Simulation summary

Within r²SCAN+U, K$_2$LiPuCl$_5$ [Cmc2$_1$, #36] is found to have a theoretical least direct gap of 0.45 eV and a theoretical band gap with spin-orbit coupling of 0.13 eV.

NpF5 [I4/m] was studied in HSE06 hybrid DFT, where its theoretical least direct gap equals 3.76 eV.

Within r²SCAN+U, HgZnCoF$_6$ [P$\bar{3}$1c, #163] is found to have a theoretical least direct gap of 1.58 eV and a theoretical band gap with spin-orbit coupling of 1.57 eV.

lithium tellurite [P$\bar{1}$, #2] was studied in HSE06 hybrid DFT, where its theoretical least direct gap equals 4.80 eV, its theoretical band gap with spin-orbit coupling equals 4.62 eV and its theoretical least direct gap with spin-orbit coupling equals 4.79 eV.

NaBiTeS [R3m, #160] was studied in HSE06 hybrid DFT, where its theoretical least direct gap equals 2.12 eV, its theoretical band gap with spin-orbit coupling equals 1.08 eV and its theoretical least direct gap with spin-orbit coupling equals 1.08 eV.

Within r2SCAN meta-GGA, RbCrP$_2$O$_5$S$_2$ [C2, #5] is found to have a theoretical least direct gap of 2.64 eV.

CaBiRuO$_6$ [P$\bar{3}$1c, #163] was studied in HSE06 hybrid DFT, where its theoretical least direct gap equals 2.14 eV.

KMgZnBr5 [C2/c] was studied in HSE06 hybrid DFT, where its theoretical least direct gap equals 4.77 eV, its theoretical band gap with spin-orbit coupling equals 4.64 eV and its theoretical least direct gap with spin-orbit coupling equals 4.64 eV.

LiAgS [Fddd, #70] was studied in HSE06 hybrid DFT, where its theoretical least direct gap equals 2.23 eV and its theoretical band gap with spin-orbit coupling equals 2.21 eV.

Within r²SCAN+U, Ra$_6$PuO$_8$ [Fm$\bar{3}$m, #225] is found to have a theoretical least direct gap of 1.67 eV and a theoretical band gap with spin-orbit coupling of 1.35 eV.

Within HSE06 hybrid DFT, PtGeSeS$_2$ [C2/m, #12] is found to have a theoretical least direct gap of 1.78 eV, a theoretical band gap with spin-orbit coupling of 1.72 eV and a theoretical least direct gap with spin-orbit coupling of 1.72 eV.

Within HSE06 hybrid DFT, La(H$_2$PO$_2$)$_3$·H$_2$O [P$\bar{1}$, #2] is found to have a theoretical least direct gap of 6.91 eV and a theoretical band gap with spin-orbit coupling of 6.87 eV.